{"compound": "bare α-Al2O3(0001)", "system": "C atom (bonded to O and S, and to O of the surface) of intact adsorbed COS, coverage 0.73 per nm²", "method": "HSE06 ΔSCF on r2SCAN+rVV10 geometries", "remark": "its lab check passed, but had no case like this; less sure, as electrons probably drifted into a level that the hole pulls down", "binding energy Eb of the carbon 1s level with respect to the vacuum level of the surface without adsorbates (calibrated to one measured line) [eV]": 294.84}
{"compound": "α-cristobalite SiO2(101) with 4.9 single silanols per nm²", "system": "C atom (in C2H7Cl2HfN2; bonded to 3 H and N; one of 2 alike) of the adsorbed product of the step O-HfCl3* + Me2NNH2 → O-HfCl2(NHNMe2)* + HCl (earlier: HfCl4 binds at O-H and loses Cl as HCl), coverage 0.61 per nm²", "method": "r2SCAN ΔSCF on r2SCAN+rVV10 geometries", "remark": "its lab check passed, but had no case like this; the product may have lower forms", "binding energy Eb of the carbon 1s level with respect to the vacuum level of the surface without adsorbates (calibrated to one measured line) [eV]": 290.89}
{"compound": "amorphous HfO2 with 6.7 F per nm²", "system": "C atom (bonded to 3 H and Al, and to Hf of the surface) of intact adsorbed AlMe3, coverage 0.84 per nm²", "method": "HSE06 ΔSCF on r2SCAN+rVV10 geometries", "remark": "its lab check passed, but had no case like this; one small patch, and a learned potential made the glass; the surface is metastable, as it has a lower form", "binding energy Eb of the carbon 1s level with respect to the vacuum level of the surface without adsorbates (calibrated to one measured line) [eV]": 289.24}
{"compound": "uncovered (110) face of tungsten", "system": "C atom (bonded to 2 H, N and C) of intact adsorbed BuNH2, areal coverage of 0.88 per square nanometer", "method": "RPBE ΔSCF on r2SCAN+rVV10 geometries", "remark": "its lab check passed, but had no case like this", "BE(C 1s) relative to the Fermi edge with single-line experimental calibration [eV]": 285.95}